First-principles data

crystal	space group	case	method	remark	surface energy σ [J/m2]	experiment
(1 1 0)-oriented ZnSe surface	-	12.2 Å thin film	PET-OMAD-S (machine-learned potential)	-	0.39	surface energy 0.6 J/m² ((110) face, fracture energy, fracture experiments)
(1 0 0)-oriented tetragonal SnSiO4 surface	P-421m, no. 113	9.1 Å thin film	MACE-MPA-0+D3(BJ) (machine-learned potential)	-	1.26	-
Pb3Sn2S4Se	R3m	(11-20) surface, 8.5 Å film	DFT (r2SCAN)	doubtful: it includes the strain energy of another functional's geometry	0.21	-
(1 0 0)-oriented monoclinic MgZn4O5 surface	C2/m, no. 12	4.3 Å thin film	SevenNet-0 (machine-learned potential)	-	1.55	-
(11-20)-oriented rhombohedral Hg2Zn3S5 surface	R3m, no. 160	3.9 Å thin film	PET-OMat-S (machine-learned potential)	-	0.17	-
LaCu2Ge2	I4/mmm	(100) surface, 4.2 Å film	PET-OMat-S (machine-learned potential)	-	1.20	-
TaNb2CN2	Immm	(010) surface, 6.6 Å film	DFT (LDA)	-	1.80	-
BN	F-43m	(110) surface, 7.6 Å film	WC	doubtful: it includes the strain energy of another functional's geometry	3.36	-